DFT results

r2SCAN gives the (0001) surface of Y5Si3 (space group P63/mcm) a surface energy of 1.21 J/m2.
r2SCAN predicts that YScZrPbB3N (space group P-6m2) has a density of 7.02 g/cm³, an energy above competing phases of 149 meV/atom, a cohesive energy of 6.04 eV/atom and a states at Fermi level of 0.24 per eV per atom.